{"compound": "ScPt₂B", "space_group": "P6₂22, hexagonal", "method": "DFT (PBE)", "magnetic moment per atom [μB/atom]": 0.00}
{"compound": "Na3LaO2(O2)", "space_group": "P63/mmc", "method": "DFT (r2SCAN)", "volume [Å3/atom]": 14.1}
{"compound": "CoMnS₂", "space_group": "R3m, rhombohedral", "method": "DFT (r2SCAN)", "volume [Å3/atom]": 19.5}
{"compound": "GdCu3Fe4O12", "space_group": "Im-3", "method": "r2SCAN+U", "largest local moment [μ_B]": 6.94}
{"compound": "K₂CuMnF₈", "space_group": "P4/m, tetragonal", "method": "hybrid DFT (HSE06)", "calculated band gap Eg [eV]": 2.96}
{"compound": "LiLu2RuO6", "space_group": "P21/c", "method": "a test of r2SCAN's magnetic order (no splitting calculated)", "HSE06-calculated average altermagnetic (AM) splitting of opposite-spin bands [eV]": 0.000}
{"compound": "CuSeS", "space_group": "P2₁3, cubic", "method": "DFT (PBE)", "D_calc [g/cm3]": 5.37, "decomposition energy (negative if stable) [meV atom⁻¹]": 63, "energy of cohesion [eV/atom]": 3.14, "N(EF) [per eV per atom]": 0.57}
{"compound": "Li₂MoFeAs₂", "space_group": "P4̄m2, tetragonal", "system": "double counting: fixed, kelvin: 600", "method": "PBEsol+DMFT at 600 K with a fixed double counting", "magnetic-ion PDOS normalized to the total DOS at the poorer DMFT gap edge (0 when the gap is absent or determined by a wide band) [%]": 0.0}